Calculated properties

r2SCAN+rVV10 gives BaZrI6 (C2/m, #12) a first-neighbor distance r(Zr–I) of 2.84 Å and a first-neighbor distance r(Ba–I) of 3.40 Å.
r2SCAN+rVV10 gives Rb2KNa3Br6 (C2/m, #12) a first-neighbor distance r(Na–Br) of 2.99 Å, a first-neighbor distance r(K–Br) of 3.27 Å and a first-neighbor distance r(Rb–Br) of 3.33 Å.
r²SCAN predicts that L11 PtAg (R-3m) has an Ag–Ag nearest-neighbor distance of 2.79 Å and a Pt–Pt nearest-neighbor distance of 2.79 Å.
r²SCAN gives RuRhGa2 (Fm-3m, #225) a first-neighbor distance r(Rh–Ga) of 2.59 Å and a first-neighbor distance r(Ru–Ga) of 2.59 Å.
r2SCAN+U+rVV10 gives K3AgCo2Br8 (P-3m1, #164) a first-neighbor distance r(Co–Br) of 2.35 Å, a first-neighbor distance r(Ag–Br) of 2.79 Å and a first-neighbor distance r(K–Br) of 3.11 Å.
r2SCAN+rVV10 gives Cs2LiInBr6 (R-3m, #166) a first-neighbor distance r(In–Br) of 2.68 Å, a first-neighbor distance r(Li–Br) of 2.72 Å and a first-neighbor distance r(Cs–Br) of 3.81 Å.
r2SCAN+U predicts that KAg2NpCl8 (P-1, #2) has a first-neighbor distance r(Ag–Cl) of 2.46 Å, a first-neighbor distance r(Np–Cl) of 2.62 Å and a first-neighbor distance r(K–Cl) of 3.21 Å.
r²SCAN predicts that Zr2CoIrBi2 (Pm, #6) has a first-neighbor distance r(Zr–Co) of 2.64 Å, a first-neighbor distance r(Co–Bi) of 2.65 Å and a first-neighbor distance r(Zr–Ir) of 2.74 Å.
r²SCAN predicts that ScFeAl (Imma, #74) has a Fe–Fe nearest-neighbor distance of 2.57 Å, a first-neighbor distance r(Fe–Al) of 2.58 Å and a first-neighbor distance r(Sc–Fe) of 2.95 Å.
r2SCAN+rVV10 gives Ba2LaPaAs4 (P2/m, #10) a first-neighbor distance r(Pa–As) of 2.85 Å, a first-neighbor distance r(La–As) of 3.06 Å and a first-neighbor distance r(Ba–As) of 3.26 Å.
r²SCAN gives SrEuAmNbO6 (P-1, #2) a first-neighbor distance r(Nb–O) of 2.00 Å, a first-neighbor distance r(Am–O) of 2.31 Å, a first-neighbor distance r(Eu–O) of 2.42 Å and a first-neighbor distance r(Sr–O) of 2.48 Å.
r²SCAN gives LaAg3Al (I4mm, #107) a first-neighbor distance r(Ag–Al) of 2.57 Å and a first-neighbor distance r(La–Ag) of 3.31 Å.
r²SCAN gives LaNiIn3 (Pnma, #62) a first-neighbor distance r(Ni–In) of 2.59 Å and a first-neighbor distance r(La–In) of 3.29 Å.
r2SCAN+rVV10 gives C12H32CaO19 (C2) a first-neighbor distance r(H–O) of 0.97 Å, a first-neighbor distance r(H–C) of 1.09 Å, a first-neighbor distance r(C–O) of 1.26 Å and a first-neighbor distance r(Ca–O) of 2.35 Å.
r2SCAN+rVV10 gives Fr2SbBr6 (Fm-3m, #225) a first-neighbor distance r(Sb–Br) of 2.70 Å and a first-neighbor distance r(Fr–Br) of 3.85 Å.
r²SCAN gives Pd3Cu5 (Cmmm) a first-neighbor distance r(Pd–Cu) of 2.55 Å and a Cu–Cu nearest-neighbor distance of 2.60 Å.
r2SCAN+rVV10 predicts that C12H18N8O2 (P-1, #2) has a first-neighbor distance r(H–N) of 1.01 Å, a first-neighbor distance r(C–H) of 1.09 Å, a first-neighbor distance r(C–N) of 1.16 Å, a first-neighbor distance r(C–O) of 1.27 Å and a C–C nearest-neighbor distance of 1.39 Å.
r2SCAN+rVV10 gives C26H24CuN6O6 (P-1) a first-neighbor distance r(N–H) of 1.03 Å, a first-neighbor distance r(H–C) of 1.08 Å, a first-neighbor distance r(C–O) of 1.23 Å, a first-neighbor distance r(N–C) of 1.33 Å, a C–C nearest-neighbor distance of 1.37 Å and a first-neighbor distance r(N–Cu) of 1.96 Å.
r²SCAN predicts that ScPd9Zn2 (P4/mmm, #123) has a first-neighbor distance r(Pd–Zn) of 2.71 Å, a Pd–Pd nearest-neighbor distance of 2.73 Å and a first-neighbor distance r(Sc–Pd) of 2.76 Å.
r²SCAN gives Ac3Pt4Si2 (C2/m) a first-neighbor distance r(Pt–Si) of 2.39 Å and a first-neighbor distance r(Ac–Pt) of 3.22 Å.
r2SCAN+rVV10 gives La2SnCl2 (P-3m1, #164) a first-neighbor distance r(La–Cl) of 2.99 Å and a first-neighbor distance r(La–Sn) of 3.25 Å.
r²SCAN gives Mg2HfTiRh4 (P4/mmm, #123) a first-neighbor distance r(Mg–Rh) of 2.67 Å, a first-neighbor distance r(Ti–Rh) of 2.67 Å and a first-neighbor distance r(Hf–Rh) of 2.73 Å.
r²SCAN gives Ba2AlPaO6 (Fm-3m, #225) a first-neighbor distance r(Al–O) of 1.96 Å, a first-neighbor distance r(Pa–O) of 2.18 Å and a first-neighbor distance r(Ba–O) of 2.93 Å.
r²SCAN predicts that NiMn2Te4 (Fd-3m) has a first-neighbor distance r(Ni–Te) of 2.48 Å and a first-neighbor distance r(Mn–Te) of 2.77 Å.